| Crystal | Space group | System | Theory | Result |
|---|---|---|---|---|
| CuZnAs | Cmcm | - | HSE | calculated VBM–CBM gap 0.00 eV |
| BaPtInSn₂ | Imm2, no. 44 | - | PET-OMAD-S (machine-learned potential) | wavenumber of the lowest-lying optical phonon at the Brillouin zone centre (negative if imaginary) 48.84 cm-1 |
| Eu2FeH6 | Fm-3m | -0.5% biaxial strain in the (001) plane | MACE-MPA-0 (machine-learned potential) | wavenumber of the lowest-lying optical phonon at the Brillouin zone centre (negative if imaginary) 114.2 cm-1 |
| Hf₂ScN | P6₃/mmc, no. 194 | - | GGA-PBEsol | bulk modulus 126 GPa |